DFT results

Within DD-r2SCAN, P on Si's site next to P on Si's site in α-quartz SiO2 in P3221 (net spin 0 μB at charge +2 and 1 μB at charge +1) (remark: one charge is never the lowest (negative U); the pair isn't bound at some charges) is found to have a (2+/1+) charge transition level above the VBM of 6.52 eV and a (2+/1+) charge transition level below the CBM of 4.06 eV.

Within r²SCAN, a pair made of a carbon interstitial defect and a substitutional platinum impurity in Si (N↑ − N↓ equivalent to 0 μB at q = 0 and 1 μB at q = -1, higher-lying local minimum at q = 0) (remark: the same atoms are lower as another defect; this method missed its lab check) is found to have a (0/1−) charge transition level above the VBM of 0.34 eV and a (0/1−) charge transition level below the CBM of 0.43 eV.